Calculated properties

formula; system; functional; ∫(ρ↑ − ρ↓) dV over the atom's Voronoi cell [electrons]
diamond cubic Si; B_{Si}–Cr_{i}, charge 0, spin 5/2, about C3v symmetry, nucleus: Si with 4 Si at 2.35 to 2.36 Å, 4.61 Å from the atom with the most spin, mean of 3 alike; r²SCAN on HSE06 geometries; 0.010